Computed values

bare tungsten(110), reaction Mo(MeCp)(CO)2(NO) → O* + C8H7MoNO2* (Mo(MeCp)(CO)2(NO) = dicarbonyl(methylcyclopentadienyl)(nitrosyl)molybdenum), 1.13 nm² periodic slab model by rev-vdW-DF2//r²SCAN+rVV10 (remark: not checked against measurements) → energy of the adsorbed products relative to the separated reactants -10.16 eV
AuAl$_2$ (gold dialuminide) (Fm$\bar{3}$m, no. 225), randomly located gold vacancy defects (V_Au), mean over directions with stationary atoms, defect-to-lattice-site ratio 5.8:100, or 17% of the gold positions by LDA + Kubo-Greenwood on PBEsol geometries (remark: not checked against measurements; spin-orbit coupling, which is left out, would probably raise it; many defects may have changed form on relaxing) → ρ$_0$ 24.8 μΩ cm, ratio of residual resistivity ρ$_0$ to defect content 4.3 μΩ cm per % of sites
amorphous SiO$_2$ surface bearing 4.1 OH groups per nm², reaction O-H* + Ru(tmm)(CO)3 → O-Ru(CO)3(tmm·H)* (Ru(tmm)(CO)3 = tricarbonyl(trimethylenemethane)ruthenium) at a full inhibitor layer of butylphosphonic acid (bound by BuPO3H2 + OH* → PC4H10O3* + H2O; 3.4 per nm²), less one molecule per cell,, 10 Pa gas pressure, 1.45 nm² cell by transition-state theory on optB88-vdW//r²SCAN+rVV10 (remark: not checked against measurements; one patch of a glass that a learned potential made; the slab has a lower form; with estimated vibrations) → log10 of the first-order rate constant for reaction of the adsorbed species, in s⁻¹, at 250 °C -3.3
gas-phase reaction V(NtBu)Br3 → V(NtBu)Br2 + Br by a collision-limit estimate on PBE0-D3(BJ) (remark: not checked against measurements) → upper bound on log10(k∞/s⁻¹) at 200 °C -11.6, upper bound on log10(k∞/s⁻¹) at 300 °C -6.3, upper bound on log10(k∞/s⁻¹) at 400 °C -2.7
the reaction CH2N(CH2)CH2C(CH2)O* → CH2C(CH2)O* + CH2NCH2* on Cu(111) by harmonic transition-state theory on RPBE//rev-vdW-DF2 → log10 of the forward rate coefficient in s⁻¹ at 200 °C 3.3, log10 of the forward rate coefficient in s⁻¹ at 300 °C 5.1, log10 of the forward rate coefficient in s⁻¹ at 400 °C 6.3, log10 of the reverse reaction rate per site in s⁻¹ at unit coverages and 300 °C 4.7
the gas-phase dissociation C2H5I → CH2ICH2 + H, parent molecule: iodoethane by CCSD(T)//ωB97X-D3(BJ) (remark: not checked against measurements) → bond dissociation energy at 0 K 4.08 eV
the reaction Ta((CH3)3CN)(NH3)* → Ta((CH3)3CN)(NH2)* + H* on N-terminated ε-TaN(10-11) by optB88-vdW//rev-vdW-DF2 (remark: this method puts whole depositions too far uphill) → reaction energy for separately adsorbed reactants and products -1.78 eV
alpha-aluminum(III) oxide, Ga incorporated on the Al sublattice (Ga$_\text{Al}$), defect charge q = 0, n$_{def}$ = 1 × 10^20 cm^-3, orientation-averaged by r²SCAN + T-matrix and Boltzmann transport (remark: this method missed its lab check) → κ$_{ph}$ at T = 200 K 59.1 W/(m K), κ$_{ph}$ at T = 400 K 24.2 W/(m K), κ$_{ph}$ at T = 600 K 15.9 W/(m K)
bare monoclinic ZrO2(-111), C atom (bonded to 2 C and N) of intact adsorbed aniline, coverage 0.75 per nm² by HSE06 ΔSCF on r²SCAN+rVV10 geometries (remark: its lab check passed, but had no case like this) → C 1s XPS binding energy referred to the vacuum level of the surface before adsorption and calibrated to a single measured peak 291.31 eV
Be–Mo pair (neutral atoms, isolated), most stable electronic state found, E = 0 for the dissociated atoms by scalar-relativistic Hartree-Fock (remark: not checked against measurements) → interatomic potential at 1.4 Å 8.865 eV, interatomic potential at 1.5 Å 6.546 eV, interatomic potential at 1.6 Å 4.912 eV, interatomic potential at 1.8 Å 2.752 eV, interatomic potential at 2 Å 1.220 eV, interatomic potential at 2.2 Å 0.410 eV
pair of neutral Xe atoms in vacuum, most stable electronic state found, E = 0 for the dissociated atoms by scalar-relativistic LDA (remark: the same calculation in r2SCAN missed its lab check on noble gases' repulsion below 80 eV) → interatomic potential at 3.75 Å -0.022 eV, interatomic potential at 4 Å -0.040 eV
non-crystalline InGaZnO$_4$ formed by cooling at 270 kelvin per picosecond, In atom (bonded to 5 O; 3.78 Å from the defect) at an O vacancy (charge +2; the missing O was bonded to 2 In and 2 Zn; nearest metals In at 2.4 Å, Zn at 2.4 Å, In at 2.4 Å, Zn at 2.5 Å and Zn at 3.2 Å) by LAK on r²SCAN geometries (remark: such values missed their lab check, which had only other elements; a learned potential made the glass) → C_Q(¹¹⁵In) 332 MHz
RhAl (rhodium aluminide) (Pm$\bar{3}$m, no. 221), free-standing [100] NW (diameter 1.46 nm), wire stoichiometry Al$_{19}$Rh$_{19}$, 38 atoms in the 1D unit cell, temperature 300 K, axial current flow by PBEsol on rescaled r²SCAN geometries (remark: not checked against measurements) → ballistic conductance at E − E$_F$ = -0.2 eV 14.0 G₀, ballistic conductance at E − E$_F$ = -0.1 eV 11.7 G₀, ballistic conductance at E − E$_F$ = +0.1 eV 11.2 G₀, ballistic conductance at E − E$_F$ = +0.2 eV 10.5 G₀
interstitial O in amorphous In-Ga oxide (In:Ga = 3:1), at a site where it rests at charge 0 as a peroxide ion, with O bonded to Ga at 2.07 Å, In at 2.25 Å, In at 2.61 Å, and O bonded to In at 2.05 Å, In at 2.19 Å, Fermi level at the conduction band minimum, against ½O2 by HSE (remark: a learned potential made the glass; not checked against measurements, and a related check on crystals missed; a single hole may be bound too weakly; one site in one model) → ΔE$_f$ (charge -1) 0.72 eV
gas-phase TS for protolytic formation of TaF$_4$I from TaF$_5$ and HI with release of HF, on the singlet potential energy surface by ωB97X-D3(BJ) → abs(ν$_{imag}$) 784 cm⁻¹, overall charge on the first reactant's atoms by Hirshfeld (stockholder) partitioning -0.11 e
aqueous species Ga(C$_3$H$_5$O$_3$)(H$_2$O)$_4$²⁺, octahedral, singlet, ligand bound by 1 alcohol OH and 1 carboxyl O, protonated at coordinated alcohol O; ligand, in any protonation state: L-lactate by ωB97M-V/SMD//B3LYP-D4 with no outer waters → Wiberg index of the gallium–carboxyl oxygen bond 0.50, Wiberg bond order from Ga to the ligand's alcohol OH 0.37, Ga–O$_w$ Wiberg bond index (min) 0.38, largest Ga–water Wiberg bond order 0.40